Computed values

crystal  space group  case  method  shear modulus G [GPa]  Young's modulus of elasticity [GPa]
LaCd5Sb4  P-3m1  -  DFT-r2SCAN  14  37
Zr3Co3Ga2Si  Amm2  -  DFT-PBE  65  172
ZrBeB  P-6m2  no spin  DFT-r2SCAN  117  288
Sc3Al  P6_3/mmc  -  DFT-r2SCAN  45  111
KBaRe2O6  P4/mmm  non-spin-polarized  DFT-r2SCAN  104  268
ZrCoSn  P-62m  -  DFT-PBE  65.3  169
Co3CrO5(OH)3  Pm  -  DFT-r2SCAN  147  361
NaTaCl6  R-3  -  DFT-PBE  4.4  11